When Sb2TeSe2 in R3m, #160 is calculated with r2SCAN+rVV10, the formation energy is -0.23 eV atom⁻¹.
We ran DFT (r2SCAN) on CsSr4YAs4 in Cm (no spin) and found that its formation energy is -1.21 eV atom⁻¹.
We ran r2SCAN+rVV10 on SnSF2 in I-4m2, #119 and found that its formation energy is -1.76 eV atom⁻¹.
When ZnSnP2 in P-42c, #112 is calculated with DFT (r2SCAN), the formation energy is -0.27 eV atom⁻¹. Experiment gives ZnSnP2 (I-42d) a formation enthalpy of -86.6 kJ/mol, or -0.224 eV/atom.